Computed values

According to HSE06, an O-site vacancy in tetragonal SrTiO₃ (4a site at (0, 0, 0.25)) (remark: further charges may be stable; By its imaginary polar vibration the perfect crystal would distort at 0 K, and these numbers are for the undistorted form) has a (2+/1+) defect level above the top of the valence band of 3.39 eV, a (2+/1+) defect level below the bottom of the conduction band of 0.00 eV, a (1+/0) defect level above the top of the valence band of 3.39 eV and a (1+/0) defect level below the bottom of the conduction band of 0.00 eV.
According to HSE06, Mg incorporated on the Li sublattice in rhombohedral LiTbSe₂ (R3̄m, rhombohedral) (remark: further charges may be stable; 4f levels left out) has a (1+/0) defect level above the top of the valence band of 2.29 eV and a (1+/0) defect level below the bottom of the conduction band of 0.02 eV.